First-principles data

r²SCAN+rVV10 run on Ba8Bi4H2O (I4/mmm) finished: linear pressure coefficient of Eg = -47.9 meV/GPa, calculated dE_g/d ln V = 1.64 eV, calculated hydrostatic deformation potential of the lowest direct gap (dE/d ln V) = 1.64 eV, bulk modulus = 34.4 GPa
r2SCAN run on CuMgGe2O6 (C2/c) finished: linear pressure coefficient of Eg = -11.3 meV/GPa, calculated dE_g/d ln V = 1.09 eV, logarithmic volume derivative of the magnetic moment = -0.07, bulk modulus = 96.4 GPa
r²SCAN+rVV10 run on Tl3SbS3 (R3m) finished: linear pressure coefficient of Eg = -124 meV/GPa, calculated dE_g/d ln V = 3.06 eV, calculated hydrostatic deformation potential of the lowest direct gap (dE/d ln V) = 3.06 eV, bulk modulus = 24.7 GPa
r²SCAN+U run on tavorite LiFe(SO4)F (P-1) finished: linear pressure coefficient of Eg = -12.7 meV/GPa, calculated dE_g/d ln V = 0.73 eV, calculated hydrostatic deformation potential of the lowest direct gap (dE/d ln V) = 0.66 eV, logarithmic volume derivative of the magnetic moment = 0.02, bulk modulus = 57.7 GPa
r2SCAN run on ZrTeO5 (C2/c) finished: linear pressure coefficient of Eg = 49.4 meV/GPa, calculated dE_g/d ln V = -9.99 eV, calculated hydrostatic deformation potential of the lowest direct gap (dE/d ln V) = -10.9 eV, bulk modulus = 202 GPa
r²SCAN+rVV10 run on C15H13Br2MnN3 (P-1) finished: linear pressure coefficient of Eg = -70.7 meV/GPa, calculated dE_g/d ln V = 0.92 eV, calculated hydrostatic deformation potential of the lowest direct gap (dE/d ln V) = 0.89 eV, logarithmic volume derivative of the magnetic moment = 0.01, bulk modulus = 13.0 GPa
r2SCAN run on Li3Ba2NbN4 (C2/c) finished: linear pressure coefficient of Eg = 26.9 meV/GPa, calculated dE_g/d ln V = -1.78 eV, calculated hydrostatic deformation potential of the lowest direct gap (dE/d ln V) = -2.58 eV, bulk modulus = 66.2 GPa
r²SCAN+rVV10 run on C4H6O6Zn (P21/c) finished: linear pressure coefficient of Eg = -77.2 meV/GPa, calculated dE_g/d ln V = 2.44 eV, calculated hydrostatic deformation potential of the lowest direct gap (dE/d ln V) = 2.73 eV, bulk modulus = 31.6 GPa
r²SCAN+rVV10 run on Mn2Ga2Se5 (P-3m1) finished: linear pressure coefficient of Eg = 45.3 meV/GPa, calculated dE_g/d ln V = -1.77 eV, calculated hydrostatic deformation potential of the lowest direct gap (dE/d ln V) = -2.02 eV, logarithmic volume derivative of the magnetic moment = 0.11, bulk modulus = 39.0 GPa
r2SCAN run on Pb2Cu(BO3)2 (P2_1/c) finished: linear pressure coefficient of Eg = -16.4 meV/GPa, calculated dE_g/d ln V = 0.94 eV, calculated hydrostatic deformation potential of the lowest direct gap (dE/d ln V) = 2.76 eV, logarithmic volume derivative of the magnetic moment = 0.03, bulk modulus = 57.0 GPa
r²SCAN+rVV10 run on Sn7F16 (C2/c) finished: linear pressure coefficient of Eg = -106 meV/GPa, calculated dE_g/d ln V = 2.33 eV, calculated hydrostatic deformation potential of the lowest direct gap (dE/d ln V) = 2.37 eV, bulk modulus = 21.9 GPa
r2SCAN run on RhF3 (R-3c) finished: linear pressure coefficient of Eg = 35.4 meV/GPa, calculated dE_g/d ln V = -2.36 eV, calculated hydrostatic deformation potential of the lowest direct gap (dE/d ln V) = -3.14 eV, bulk modulus = 66.8 GPa
r2SCAN run on LaMnInS3 (Pnma) finished: linear pressure coefficient of Eg = -79.8 meV/GPa, calculated dE_g/d ln V = 3.27 eV, calculated hydrostatic deformation potential of the lowest direct gap (dE/d ln V) = 2.40 eV, logarithmic volume derivative of the magnetic moment = 0.14, bulk modulus = 41.0 GPa
r²SCAN+rVV10 run on Rb2GeSe3 (C2/m) finished: linear pressure coefficient of Eg = -25.1 meV/GPa, calculated dE_g/d ln V = 0.41 eV, calculated hydrostatic deformation potential of the lowest direct gap (dE/d ln V) = -0.04 eV, bulk modulus = 16.5 GPa
r2SCAN run on ZnSe2O5 (Pbcn) finished: linear pressure coefficient of Eg = 6.7 meV/GPa, calculated dE_g/d ln V = -0.46 eV, calculated hydrostatic deformation potential of the lowest direct gap (dE/d ln V) = -0.46 eV, bulk modulus = 69.0 GPa
r²SCAN+rVV10 run on C16H10Br2F4N6O2 (P-1) finished: linear pressure coefficient of Eg = -71.2 meV/GPa, calculated dE_g/d ln V = 0.93 eV, calculated hydrostatic deformation potential of the lowest direct gap (dE/d ln V) = 0.76 eV, bulk modulus = 13.0 GPa